Compound & Case & Theory & Remark & Result \\
\hline
monoclinic HfO2 & Mg_Hf–Cu_i pair, spin-1/2 center with charge 0 and roughly C1 symmetry & PBEsol on HSE06 geometries & - & total net spin on copper atoms 0.53 electrons; total net spin on hafnium atoms 0.01 electrons; total net spin on magnesium atoms 0.00 electrons; total net spin on oxygen atoms 0.47 electrons \\
diamond-cubic Ge & Cu_Ge defect, S = 1/2 center of roughly Cs symmetry in charge state 0, lattice constants from experiment & PBEsol on HSE06 geometries & probably depends on the cell's size; sensitive to the k-mesh & total net spin on copper atoms 0.10 electrons; total net spin on germanium atoms 0.90 electrons \\